Calculated properties

SiC (#186), P on Si's site at the Si core of the basal 90° Shockley partial, 4H polytype, Burgers vector 1/3⟨1-100⟩, line along ⟨11-20⟩, glide plane (0001), core structure: glide set, with the single-period reconstruction, one defect per 12.3 Å of line; dielectric-dependent r2SCAN hybrid on r2SCAN geometries (remark: the same calculation in r2SCAN missed its lab check in Si); E_b to the dislocation (q = +1, E_b > 0 attractive) 0.61 eV